| formula | case | theory | remark | rms EPR linewidth ΔB_rms (whole pattern, In, Ga and H hyperfine structure) [mT] | standard deviation σ of the entire In, Ga and H hyperfine pattern in ESR after removing the nucleus with the largest contribution [mT] | spin participation ratio (as a fraction of a cell of about 170 atoms) |
|---|---|---|---|---|---|---|
| reduced-density amorphous InGaZnO4 (ρ = 4.75 g cm⁻³) | O vacancy (charge +1; the missing O was bonded to 1 In and 1 Ga; nearest metals Ga at 1.9 Å, In at 1.9 Å, In at 3.2 Å, Zn at 3.5 Å and Zn at 3.9 Å) | DFT-r2SCAN | not checked against measurements; a learned potential made the glass; this form is never the stable one in HSE06 | 157.4 | 40.0 | 0.049 |